DFT results

Y5Pt2As [I4/mcm] by r2SCAN -> occupation n_4p per As atom 4.0, arsenic 4p band centre (filled states only, Fermi level at zero) -3.17 eV